DFT results

At the r2SCAN level, an In atom (bonded to 6 O; 2.71 Å from the defect) at interstitial H (charge -1; as H on metal; nearest metals Ga at 1.6 Å, Ga at 2.6 Å, In at 2.7 Å, Zn at 2.9 Å and Ga at 3.0 Å) in InGaZnO₄ in the amorphous phase (remark: not checked against measurements; a learned potential made the glass; usually not the lowest form at this charge; without the cell's charged background, about 0.2 eV higher per unit of positive charge; with the core hole its sign may differ) shows an initial-state In 1s core-level binding energy shift relative to the In average in the defect-free film of -0.24 eV and an initial-state In 1s core-level binding energy shift relative to the same atom in the defect-free structure of 0.06 eV.